wurtzite AlN, 180° DW, (11-20) wall plane, V_N at the wall, armchair IDB, q = +3, 1 defect per 107 Å² of wall, rigid planar wall motion | LDA on r²SCAN+rVV10 geometries (remark: not checked against measurements) | barrier for the same area of wall without the defect: 1.946 eV
Mg-Ta co-doped h-BN-like AlN (16.7% Mg, 8.33% Ta of cation sites), constrained to be planar, epitaxially strained to the (0001) plane of the wurtzite phase at +3% biaxial strain, single Al36Mg8Ta4N48 SQS | r²SCAN (remark: not checked against measurements) | energy relative to the wurtzite film: 130.8 meV per formula unit
the gas-phase dissociative electron attachment e⁻ + WBr4 → WBr3 + Br⁻ | ωB97M-V//ωB97X-D3(BJ) (remark: not checked against measurements) | thermochemical threshold energy at 0 K: -0.09 eV
Pbcn Hf0.25Zr0.75O2, cell and ions relaxed to zero stress, single Zr24Hf8O64 SQS cell | r²SCAN+rVV10 | shortest edge of the pseudocubic cell: 4.981 Å | middle edge of the pseudocubic cell: 5.201 Å | longest edge of the pseudocubic cell: 5.673 Å
CCCCC adsorbed on Al-terminated θ-CuAl2(001) | RPBE//rev-vdW-DF2 (remark: the same calculation in rev-vdW-DF2 missed its lab check; the surface itself rearranges) | formation energy (against CH4(g) and H2(g)): 9.78 eV
Nb(110) whose terrace holds 0.8 F atoms per nm², etch step *NbF + *F → NbF2(g) (the Nb is an adatom, and takes F from the terrace), cell area 1.23 nm² | r²SCAN+rVV10 | zero-point correction to the activation barrier: -0.01 eV
C (space group Fd-3m), interstitial N, neutral, 1 unpaired electron | PBEsol (partly with r²SCAN force constants) + T-matrix (remark: not checked against measurements; leaves out scattering by the defect's spin or reorientation; from a small supercell, whose images affect the defect strongly) | resonant phonon-scattering frequency: 10 THz
gallium nitride (GaN), Co interstitial defect (Co_i), charge +1, spin 1, about C3v symmetry, nucleus: Ga with 4 N at 1.94 to 1.95 Å, 4.06 Å from the atom with the most spin, mean of 3 alike | DD-PBE0 on HSE06 geometries | quadrupole coupling eQVzz/h of ⁶⁹Ga: 7.34 MHz | net spin on the atom (in its Voronoi cell): 0.010 electrons